Simulation summary

Formula; Case; Functional; Remark; Result
an isolated pair of neutral Sc atoms; lowest electronic state found, head-on collision, by centre-of-mass energy; scalar-relativistic MP2; not checked against measurements; "closest-approach distance at 1 eV 1.820 Å; closest-approach distance at 3 eV 1.681 Å; closest-approach distance at 30 eV 1.228 Å; closest-approach distance at 100 eV 0.941 Å; closest-approach distance at 300 eV 0.711 Å; closest-approach distance at 1000 eV 0.483 Å"
surface reaction BH3(ads) + Cl(ads) → BH2(ads) + HCl(ads) on Ru(0001); -; r²SCAN+rVV10//rev-vdW-DF2; "the same calculation in rev-vdW-DF2 missed its lab check; no saddle, and the path may rise further"; energy barrier of the proposed pathway from the isolated adsorbed reactants 2.35 eV
a-TiO2 (4.1 OH/nm²); reaction O-H* + MoCp2H2 → O-MoH2(C5H5)* + CpH (MoCp2H2 = bis(cyclopentadienyl)dihydridomolybdenum), surface cell area 1.46 nm²; optB88-vdW//r²SCAN+rVV10; "not checked against measurements; one patch of a glass that a learned potential made"; "energy change of reaction from isolated reactants to adsorbed products -0.23 eV; E(separated products) − E(separated reactants) 0.31 eV; annealed-surface reaction energy, separated reactants to separated products 0.13 eV; ΔE_des (gaseous product) 0.54 eV"
Si(100)(2×1)-H, one H atop each dimer atom; etch step (*Si)2(*SiH)SiH + H2(g) → (*Si)2SiH2 + *SiH2 (H2 breaking the Si-Si dimer bond), 1.18 nm² supercell; ωB97M-V//r²SCAN+rVV10; r2SCAN+rVV10 missed its lab check on barriers; "forward activation barrier starting from the adsorbed reactant 2.70 eV; transition-state energy relative to the separated reactants 2.64 eV; reverse activation barrier, E_a,rev 2.98 eV; overall activation energy, taken as the largest climb from any state to a later one 2.70 eV"